DFT results

When the (101) surface of Nb2Co (space group I4/mcm) (9.6 Å film) is calculated with PBEsol, the vacuum work function is 4.18 eV.